CH2C adsorbed on Co/Si-terminated CoSi(100)
functional: optB88-vdW//rev-vdW-DF2
remark: the same calculation in rev-vdW-DF2 missed its lab check
formation energy relative to CH4(g) and H2(g): 2.41 eV

hexagonal CaCuBi (P63/mmc), r2SCAN-relaxed structure
functional: PBEsol + Boltzmann transport with a constant mean free path
remark: not checked against measurements; without dispersion, so weakly bound layers or chains may lie too far apart; its Fermi surface is small, so slight doping could change this greatly; it has a gap, or nearly one, in some functional, so may be no metal
orbital contribution to the transverse MR ratio (3-axis avg., B·λ = 100 T·nm): 3.7 %
orbital contribution to the transverse MR ratio (3-axis avg., B·λ = 1000 T·nm): 160 %
orbital Δρ/ρ (B ∥ I, three-axis average, Bℓ = 100 T nm): 0.67 %
orbital Δρ/ρ (B ∥ I, three-axis average, Bℓ = 1000 T nm): 10 %

zirconium sulfocarbide MAX phase (P63/mmc), r2SCAN-relaxed structure
functional: LAK + Boltzmann transport with a constant mean free path
remark: the same calculation in r2SCAN missed its lab check; so anisotropic that a polycrystal's value can lie far from the mean
weak-field ordinary Hall coefficient at 295 K with the magnetic field along the a axis: -21.9 ×10⁻¹⁰ m³/C
ordinary Hall resistivity per unit field ρH/B at 295 K for weak B along c (negative for electron-like conduction): -8.71 ×10⁻¹⁰ m³/C
ordinary Hall coefficient R0 in the weak-field limit at 295 K, averaged over directions (negative for electron-like carriers): -17.5 ×10⁻¹⁰ m³/C

ScAuGe (P63mc), r2SCAN structure
functional: r2SCAN with spin–orbit coupling + Boltzmann transport with a constant mean free path
remark: the same calculation in r2SCAN missed its lab check; its Fermi surface is small, so slight doping could change this greatly
apparent Hall density at T = 295 K based on the magnitude of the average RH: 0.172 ×10²² cm⁻³
Hall-effect mobility at 295 K per nm of carrier mean free path: 2.31 cm²/Vs